| formula | system | theory | remark | result |
|---|---|---|---|---|
| isolated neutral Zn–Zn atom pair | lowest-energy electronic solution found, vs. two non-interacting atoms | scalar-relativistic ωB97M-V | not checked against measurements | interaction energy ΔE_int at 0.25 Å 9306.3 eV; interaction energy ΔE_int at 0.3 Å 6079.2 eV; interaction energy ΔE_int at 0.35 Å 4109.3 eV; interaction energy ΔE_int at 0.4 Å 2765.2 eV; interaction energy ΔE_int at 0.45 Å 1922.0 eV; interaction energy ΔE_int at 0.5 Å 1383.1 eV |
| isolated neutral Cd–Re diatomic system | lowest-energy electronic solution found, vs. two non-interacting atoms | scalar-relativistic MP2 | not checked against measurements; lacks spin-orbit coupling, which matters here; less sure, as one determinant describes the pair poorly | interaction energy ΔE_int at 2.4 Å 1.187 eV |
| an isolated pair of neutral Cu and Re atoms | lowest electronic state found, relative to the separate atoms | scalar-relativistic CCSD(T) | not checked against measurements | interaction energy ΔE_int at 0.35 Å 7672.8 eV; interaction energy ΔE_int at 0.9 Å 250.1 eV |
| isolated neutral Mn–Lu diatomic system | lowest-energy electronic solution found, vs. two non-interacting atoms | scalar-relativistic MP2 | not checked against measurements; less sure, as one determinant describes the pair poorly; far from CCSD(T), as second order isn't enough | interaction energy ΔE_int at 1.6 Å 3.384 eV; interaction energy ΔE_int at 1.8 Å 0.891 eV |
| isolated neutral Hg–Hg atom pair | lowest-energy electronic solution found, vs. two non-interacting atoms | scalar-relativistic ωB97M-V | not checked against measurements | interaction energy ΔE_int at 0.45 Å 8308.1 eV; interaction energy ΔE_int at 0.5 Å 5783.3 eV; interaction energy ΔE_int at 0.6 Å 3046.5 eV; interaction energy ΔE_int at 0.7 Å 1726.2 eV; interaction energy ΔE_int at 0.8 Å 1021.1 eV; interaction energy ΔE_int at 0.9 Å 626.2 eV |
| isolated neutral Al–Rh diatomic system | lowest-energy electronic solution found, vs. two non-interacting atoms | scalar-relativistic LDA | not checked against measurements | interaction energy ΔE_int at 0.2 Å 10587.5 eV; interaction energy ΔE_int at 0.25 Å 6484.9 eV; interaction energy ΔE_int at 0.3 Å 4247.2 eV; interaction energy ΔE_int at 0.35 Å 2947.0 eV; interaction energy ΔE_int at 0.4 Å 2111.3 eV; interaction energy ΔE_int at 0.45 Å 1515.6 eV |
| an isolated pair of neutral Ba and Tl atoms | lowest electronic state found, relative to the separate atoms | scalar-relativistic ωB97M-V | not checked against measurements | interaction energy ΔE_int at 0.9 Å 599.2 eV; interaction energy ΔE_int at 1 Å 380.3 eV; interaction energy ΔE_int at 1.1 Å 245.7 eV |
| an isolated pair of neutral Li and Xe atoms | lowest electronic state found, relative to the separate atoms | scalar-relativistic LDA | not checked against measurements | interaction energy ΔE_int at 0.1 Å 10752.8 eV; interaction energy ΔE_int at 0.125 Å 7441.1 eV; interaction energy ΔE_int at 0.15 Å 5444.8 eV; interaction energy ΔE_int at 0.2 Å 3230.4 eV; interaction energy ΔE_int at 0.25 Å 2050.9 eV; interaction energy ΔE_int at 0.3 Å 1362.6 eV |
| isolated neutral Mn–Pt diatomic system | lowest-energy electronic solution found, vs. two non-interacting atoms | scalar-relativistic PBE0 | not checked against measurements | interaction energy ΔE_int at 0.3 Å 10693.2 eV; interaction energy ΔE_int at 0.35 Å 7094.0 eV; interaction energy ΔE_int at 0.4 Å 4810.6 eV; interaction energy ΔE_int at 0.45 Å 3368.4 eV; interaction energy ΔE_int at 0.5 Å 2425.7 eV; interaction energy ΔE_int at 0.6 Å 1318.0 eV |
| isolated neutral Co–Ta diatomic system | lowest-energy electronic solution found, vs. two non-interacting atoms | scalar-relativistic Hartree-Fock | not checked against measurements | interaction energy ΔE_int at 0.3 Å 10743.0 eV; interaction energy ΔE_int at 0.35 Å 7101.8 eV; interaction energy ΔE_int at 0.4 Å 4784.1 eV; interaction energy ΔE_int at 0.45 Å 3322.1 eV; interaction energy ΔE_int at 0.5 Å 2373.3 eV; interaction energy ΔE_int at 0.6 Å 1274.5 eV |
| an isolated pair of neutral F and Ti atoms | lowest electronic state found, relative to the separate atoms | scalar-relativistic Hartree-Fock | not checked against measurements | interaction energy ΔE_int at 1.5 Å -1.640 eV |
| isolated neutral Al–As diatomic system | lowest-energy electronic solution found, vs. two non-interacting atoms | scalar-relativistic MP2 | not checked against measurements | interaction energy ΔE_int at 1.1 Å 45.38 eV; interaction energy ΔE_int at 1.2 Å 30.39 eV; interaction energy ΔE_int at 1.3 Å 20.11 eV; interaction energy ΔE_int at 1.4 Å 12.87 eV; interaction energy ΔE_int at 1.5 Å 7.758 eV; interaction energy ΔE_int at 1.6 Å 4.204 eV |
| an isolated pair of neutral S and Lu atoms | lowest electronic state found, relative to the separate atoms | scalar-relativistic ωB97M-V | not checked against measurements | interaction energy ΔE_int at 2 Å -4.147 eV |
| an isolated pair of neutral Si and Au atoms | lowest electronic state found, relative to the separate atoms | scalar-relativistic ωB97M-V | not checked against measurements | interaction energy ΔE_int at 2 Å -2.327 eV |
| isolated neutral Al–Co diatomic system | lowest-energy electronic solution found, vs. two non-interacting atoms | scalar-relativistic CCSD(T) | not checked against measurements | interaction energy ΔE_int at 1 Å 53.72 eV; interaction energy ΔE_int at 1.2 Å 20.39 eV; interaction energy ΔE_int at 1.3 Å 13.06 eV; interaction energy ΔE_int at 1.4 Å 8.376 eV; interaction energy ΔE_int at 1.5 Å 5.055 eV; interaction energy ΔE_int at 1.6 Å 2.409 eV |
| an isolated pair of neutral C and K atoms | lowest electronic state found, relative to the separate atoms | scalar-relativistic PBE0 | not checked against measurements | interaction energy ΔE_int at 0.8 Å 72.71 eV; interaction energy ΔE_int at 0.9 Å 43.20 eV; interaction energy ΔE_int at 1 Å 26.12 eV; interaction energy ΔE_int at 1.1 Å 16.25 eV; interaction energy ΔE_int at 1.2 Å 10.46 eV; interaction energy ΔE_int at 1.3 Å 6.968 eV |